First-principles data

Within r²SCAN+rVV10, monoclinic Cs3InO3 (#14) is found to have a mean phonon frequency ⟨ω⟩ for Cs atoms of 70 1/cm, a mean phonon frequency ⟨ω⟩ for In atoms of 159 1/cm and a mean phonon frequency ⟨ω⟩ for O atoms of 304 1/cm.
ZnSnSbAs (Cc) was studied in r²SCAN+rVV10, where its mean phonon frequency ⟨ω⟩ for Zn atoms equals 145 1/cm, its mean phonon frequency ⟨ω⟩ for Sn atoms equals 131 1/cm, its mean phonon frequency ⟨ω⟩ for Sb atoms equals 125 1/cm and its mean phonon frequency ⟨ω⟩ for As atoms equals 170 1/cm.
monoclinic Sn2SiS4 (#14) was studied in r²SCAN+rVV10, where its mean phonon frequency ⟨ω⟩ for Sn atoms equals 82 1/cm, its mean phonon frequency ⟨ω⟩ for Si atoms equals 387 1/cm and its mean phonon frequency ⟨ω⟩ for S atoms equals 235 1/cm.
Within DFT-r2SCAN, Cs2SnAs2O6 (P-3m1) is found to have a mean phonon frequency ⟨ω⟩ for Cs atoms of 70 1/cm, a mean phonon frequency ⟨ω⟩ for Sn atoms of 192 1/cm, a mean phonon frequency ⟨ω⟩ for As atoms of 247 1/cm and a mean phonon frequency ⟨ω⟩ for O atoms of 417 1/cm.
Within r²SCAN+rVV10, tetragonal AgInSnTe4 (#82) is found to have a mean phonon frequency ⟨ω⟩ for Ag atoms of 78 1/cm, a mean phonon frequency ⟨ω⟩ for In atoms of 113 1/cm, a mean phonon frequency ⟨ω⟩ for Sn atoms of 130 1/cm and a mean phonon frequency ⟨ω⟩ for Te atoms of 101 1/cm.
Within DFT-r2SCAN, PdP2 (Pa-3) is found to have a mean phonon frequency ⟨ω⟩ for Pd atoms of 191 1/cm and a mean phonon frequency ⟨ω⟩ for P atoms of 335 1/cm.
Within DFT-r2SCAN, hexagonal Ca3Co(CN)3 (#176) is found to have a mean phonon frequency ⟨ω⟩ for Ca atoms of 181 1/cm, a mean phonon frequency ⟨ω⟩ for Co atoms of 286 1/cm, a mean phonon frequency ⟨ω⟩ for C atoms of 736 1/cm and a mean phonon frequency ⟨ω⟩ for N atoms of 512 1/cm.
B2 ScZn (#221) was studied in DFT-r2SCAN, where its mean phonon frequency ⟨ω⟩ for Sc atoms equals 186 1/cm and its mean phonon frequency ⟨ω⟩ for Zn atoms equals 122 1/cm.